Simulation summary

tetragonal Fr₂GeCl₄ (I4/mmm, no. 139) was studied in LDA+SOC (remark: doubtful: it includes the strain energy of another functional's geometry), where its formation energy equals -1.64 eV per atom.

Within rVV10, ZrTe2Cl2 (C2/m) is found to have a formation energy of -1.23 eV per atom.